First-principles data

* Zr3N2 in R-3c, no. 167: LAK DOS within ~0.4 eV of EF 0.464 states/eV per atom
* Rb2KMnF6 in I4/m, O substituting for F (4-fold site), 1 in 18: WC (remark: doubtful: it includes the strain energy of another functional's geometry) substitutional energy 1.8 eV
* In3Sb2 in P-3m1, no. 164, (10-10) slab, 12.7 Å film: hybrid DFT (HSE06) (remark: doubtful: it includes the strain energy of another functional's geometry) E_surf 0.4 J/m²
* Pb3SeTe2 in Pmmn, no. 59, (010) slab, 12.7 Å film: DFT (PBEsol) electron affinity χ 3.7 eV
* B6P3AsSb2 in Cm, no. 8, neutral arsenic self-interstitial, 36-atom cell, from the pure elements: r²SCAN+SOC formation energy 6.4 eV
* Mg2Ru2P in P4/mbm, no. 127: rMGGAC theoretical electronic band gap 0.0 eV
* MnCoGe in P-62m, no. 189, (10-10) slab, 21.0 Å film: hybrid DFT (HSE06) magnetic moment 1.6 μ_B/atom
* Ir5Rh4 in I4/mmm, no. 139: optB88-vdW DOS within ~0.2 eV of EF 0.995 states/eV per atom
* La2Pd3InSi4 in P-4m2, no. 115, neutral indium-on-silicon antisite (site 2 of 3), 30-atom cell, from the pure elements: hybrid DFT (HSE06) (remark: doubtful: it includes the strain energy of another functional's geometry) formation energy 0.7 eV
* PtTe in P42/mmc, no. 131, (101) slab, 13.6 Å film: optB88-vdW (remark: doubtful: it includes the strain energy of another functional's geometry) E_surf 0.6 J/m²
* Sr4TaSbN2O6 in Amm2, no. 38: DFT (r2SCAN) energy relative to the composition-weighted average of Sr2TaNO3 and Sr2SbNO3 in their Cmcm forms -28.52 meV per atom
* Cs2AgCl7 in I4/mmm, no. 139, (010) slab, 15.1 Å film: DFT (PBEsol) electron affinity χ 6.0 eV
* ordered HfSnS2.5Se1.5 in P3m1, no. 156, neutral hafnium self-interstitial, 48-atom cell, from the pure elements: rVV10 (remark: doubtful) formation energy -1.0 eV
* ordered In0.5Al0.5N in Pna21, no. 33, (010) slab, 13.3 Å film: DFT (PBEsol) E_surf 1.9 J/m²
* ordered CsNa0.5Li0.5GeF6 in C2, no. 5: TASK theoretical electronic band gap 9.1 eV
* ScAg8Zn2, (110) slab, about 8 Å thick (on the ordered crystal's own axes), with Cd for the outermost Ag: hybrid DFT (HSE06) DOS within ~0.2 eV of EF 0.335 states/eV per atom